## LiCaScF6 (P-6)
RPA@r2SCAN results
ΔEf: -3.88 eV per atom

## Ga3Al2N2Sb3 (I-4m2)
PET-MAD-S 1.6 (machine-learned potential) results
softest optical mode frequency at q = 0 (negative if unstable): 22.74 cm⁻¹

## Ga2AlP3 (C222)
PBEsol results
computed Eg^dir: 1.515 eV

## Mg2In2O5 (R3m), +3% uniaxial strain along [0001]
LDA results
computed Eg^dir: 1.602 eV

## FrBrCl (C2/m), at 1 GPa
MS2 results
computed Eg: 2.71 eV

## Ga2AlBN4 (P-42m), +1.5% shear strain between [100] and [001]
PBEsol results
energy relative to the unstrained structure: 1.257 meV per atom
shear stress τ: 2.804 GPa

## Cr8Al3B (P422)
HSE06 results
computed Eg: 0.00 eV

## K2MgSnS4 (I-42m), on the lattice of K2MgGeS4
r2SCAN results
computed Eg^dir: 3.248 eV